DFT results

## (010)-oriented PdNi2Ge2 surface (Pm, monoclinic), 5.5 Å slab
r²SCAN results
E_vac − E_F: 4.8 eV

## (100)-oriented In5GaSb6 surface (C2, monoclinic), 20.5 Å slab
TM results
remark: doubtful: it includes the strain energy of another functional's geometry
surface energy γ: 0.5 J/m2

## RhNiAl2 (P4/mmm), Fe substituting for Al (site 1 of 2), 1 in 12
MACE-MPA-0 (machine-learned potential) results
remark: doubtful: it relaxed to a cell whose proportions differ from the given one's by over 8%
substitution energy E_sub: 1.6 eV

## Ca3Sn (P63/m, hexagonal)
PBEsol results
E_form: -0.5 eV per atom

## (100)-oriented AlGa2N3 surface (Cmc21, orthorhombic), 4.7 Å slab
r²SCAN results
average nearest-neighbour interatomic distance: 1.855 Å
film thickness measured between the outermost atomic centers: 3.108 Å
shortest nearest-neighbor distance: 1.844 Å

## Sc4MoAl3 (I4/mmm, tetragonal)
r²SCAN results
density of states N(E) averaged over approximately E_F ± 0.4 eV: 0.590 states/eV per atom

## Y2IrGa3 (P63/mmc, hexagonal), Al-for-Ga substitution, 1/18 substitution
HSE06 results
density of states N(E) averaged over approximately E_F ± 0.4 eV: 0.234 states/eV per atom

## Sc2Pt5Ge (Pbam, orthorhombic)
MS-B86bl results
density of states N(E) averaged over approximately E_F ± 0.4 eV: 0.546 states/eV per atom

## AgGa2Se4 (I-4)
HSE06 results
remark: doubtful: it relaxed to a cell whose proportions differ from the given one's by over 8%
density of states N(E) averaged over approximately E_F ± 0.4 eV: 0.504 states/eV per atom

## Zr4WZn3 (P4/mmm, tetragonal)
r²SCAN results
unit cell dimension a: 3.366 Å
unit cell dimension c: 13.14 Å

## Ti3Ir2Pt, (101) film, about 11 Å thick ({301} on the underlying tetragonal axes), with Co for the outermost Ir
PBEsol results
E_vac − E_F: 4.3 eV

## delta′-dititanium nitride, Nb-for-Ti substitution, 2.78% Nb doping
MS1 results
density of states N(E) averaged over approximately E_F ± 0.4 eV: 0.454 states/eV per atom

## Zr4Zn3Al (P4/mmm, tetragonal), neutral B in an interstitial position, relative to the pure elements, supercell of 32 atoms
OFR2 results
remark: doubtful: it includes the strain energy of another functional's geometry
E_f: 0.0 eV

## Nb4Ru (C2/m, monoclinic)
HSE06 results
calculated energy band gap: 0.0 eV

## Rb2RhF6 (P-3m1, trigonal), neutral Li in an interstitial position, relative to the pure elements, supercell of 27 atoms
vdW-DF2 results
remark: doubtful: it includes the strain energy of another functional's geometry
E_f: -4.3 eV

## nickel monoaluminide (P-3m1, trigonal), neutral O in an interstitial position, 54-atom supercell
r²SCAN results
density of states N(E) averaged over approximately E_F ± 0.4 eV: 0.700 states/eV per atom
spin polarisation of the electronic states near the Fermi level: -38.85 %
total spin magnetic moment of the cell: 11.98 μB
largest atomic spin magnetic moment: 0.871 μB